{"compound": "ordered GaP0.5As0.5", "space_group": "R3m, #160", "system": "neutral As_i center, 32-atom cell", "method": "DFT-PBEsol", "maximum host-atom displacement [Å]": 1.620}
{"compound": "B-Ta2O5", "space_group": "C2/c", "system": "neutral O interstitial, 28-atom cell", "method": "DFT (r2SCAN)", "maximum host-atom displacement [Å]": 0.722}
{"compound": "SnPbSi2Ge4", "space_group": "I-4", "system": "neutral Si interstitial, 32-atom cell", "method": "DFT-PBE", "maximum host-atom displacement [Å]": 0.144}
{"compound": "PtTe", "space_group": "R-3m, #166", "system": "neutral Pt_i center, 28-atom cell", "method": "DFT-PBEsol", "maximum host-atom displacement [Å]": 0.119}
{"compound": "Ga3P2Bi", "space_group": "I-4m2, #119", "system": "neutral Ga_i center, 30-atom cell", "method": "DFT-PBE", "maximum host-atom displacement [Å]": 0.233}
{"compound": "LiCoPO4", "space_group": "I-4", "system": "neutral P interstitial, 35-atom cell", "method": "DFT-PBEsol", "maximum host-atom displacement [Å]": 1.604}
{"compound": "WSSe", "space_group": "P-6m2, #187", "system": "neutral S_i center, 24-atom cell", "method": "PBE+D3(BJ)", "maximum host-atom displacement [Å]": 1.468}
{"compound": "Al2NP", "space_group": "R3m", "system": "neutral Al vacancy (4-fold site), under -1.5% of biaxial strain in the (0001) plane (on the ordered crystal's own axes), 28-atom cell", "method": "DFT-PBEsol", "maximum host-atom displacement [Å]": 0.739}
{"compound": "SnSiGe2", "space_group": "Pmm2", "system": "neutral Li interstitial, 32-atom cell", "method": "DFT-PBEsol", "maximum host-atom displacement [Å]": 0.059}
{"compound": "ZnCdC2O6", "space_group": "R-3, #148", "system": "neutral C_i center, 40-atom cell", "method": "DFT-PBE", "maximum host-atom displacement [Å]": 0.903}
{"compound": "WVS4", "space_group": "P-6m2, #187", "system": "neutral H_i center, 24-atom cell", "method": "PBE+D3(BJ)", "maximum host-atom displacement [Å]": 0.049}
{"compound": "TaWMo2S8", "space_group": "Pmm2", "system": "neutral Ta interstitial, 24-atom cell", "method": "PBE+D3(BJ)", "maximum host-atom displacement [Å]": 2.998}
{"compound": "gallium mononitride", "system": "neutral Cu_i center, 36-atom cell", "method": "DFT-PBEsol", "maximum host-atom displacement [Å]": 0.137}
{"compound": "strontium digallide", "space_group": "P6/mmm, #191", "system": "neutral O_i center, 24-atom cell", "method": "DFT-PBEsol", "maximum host-atom displacement [Å]": 0.221}
{"compound": "lautite (CuAsS)", "space_group": "Pnma", "system": "neutral Cu interstitial, 24-atom cell", "method": "DFT (r2SCAN)", "maximum host-atom displacement [Å]": 0.138}
{"compound": "BiSbSeTe2", "space_group": "R3m, #160", "system": "neutral Te_i center, 35-atom cell", "method": "PBE+D3(BJ)", "maximum host-atom displacement [Å]": 1.719}
{"compound": "Pt4Ge3Si3", "space_group": "P-6m2", "system": "neutral Pt interstitial, 30-atom cell", "method": "DFT-PBE", "maximum host-atom displacement [Å]": 0.247}
{"compound": "stishovite (silicon(IV) oxide)", "space_group": "P42/mnm, #136", "system": "neutral F_i center, under +1.2% of biaxial strain in the (001) plane, 24-atom cell", "method": "DFT-PBE", "maximum host-atom displacement [Å]": 0.568}
{"compound": "ordered Zr0.75Hf0.25O2", "space_group": "Amm2, #38", "system": "neutral V_O center (site 2 of 6), 24-atom cell", "method": "DFT-PBE", "maximum host-atom displacement [Å]": 0.090}
{"compound": "rock-salt PbSe", "space_group": "Fm-3m", "system": "neutral O interstitial, 32-atom cell", "method": "DFT-PBE", "maximum host-atom displacement [Å]": 0.611}
{"compound": "TiHfCN", "space_group": "R-3m, #166", "system": "neutral C_i center, 32-atom cell", "method": "DFT-PBEsol", "maximum host-atom displacement [Å]": 0.671}
{"compound": "Ba2ZrTiO6", "space_group": "Cm, #8", "system": "neutral Cu_i center, 30-atom cell", "method": "DFT-PBEsol", "maximum host-atom displacement [Å]": 0.485}
{"compound": "K2HCl", "space_group": "R-3m, #166", "system": "neutral K_i center, 28-atom cell", "method": "DFT-PBE", "maximum host-atom displacement [Å]": 0.621}
{"compound": "vacancy-ordered double perovskite caesium hexachloromolybdate(IV)", "system": "neutral Cl_i center, 36-atom cell", "method": "DFT-PBE", "maximum host-atom displacement [Å]": 1.983}
{"compound": "NiPtF6", "space_group": "R-3, #148", "system": "neutral H_i center, 32-atom cell", "method": "DFT-PBEsol", "maximum host-atom displacement [Å]": 0.268}
{"compound": "ordered InP0.6As0.4", "space_group": "Cm, #8", "system": "neutral H_i center, 30-atom cell", "method": "DFT-PBEsol", "maximum host-atom displacement [Å]": 0.533}
{"compound": "monoclinic tungstia", "space_group": "P21/c, #14", "system": "neutral V_O center (site 6 of 6), 32-atom cell", "method": "DFT-PBE", "maximum host-atom displacement [Å]": 0.254}
{"compound": "BaSrHf2O6", "space_group": "Cmmm, #65", "system": "neutral Sr_i center, 30-atom cell", "method": "DFT (r2SCAN)", "maximum host-atom displacement [Å]": 1.226}
{"compound": "Sn4As3", "space_group": "R-3m, #166", "system": "neutral Sn_i center, 28-atom cell", "method": "DFT (r2SCAN)", "maximum host-atom displacement [Å]": 0.317}
{"compound": "Sc2SeTe2", "space_group": "P-6m2", "system": "neutral Sc interstitial, 35-atom cell", "method": "DFT-PBE", "maximum host-atom displacement [Å]": 2.662}
{"compound": "AlF3", "space_group": "Pm-3m", "system": "neutral F interstitial, 32-atom cell", "method": "DFT-PBE", "maximum host-atom displacement [Å]": 0.034}
{"compound": "ScTi3N4", "space_group": "Pm-3m", "system": "neutral N interstitial, 32-atom cell", "method": "DFT-PBE", "maximum host-atom displacement [Å]": 0.653}